Ir3WO8 (#71) | DFT (r2SCAN) | E_f -1.26 eV per atom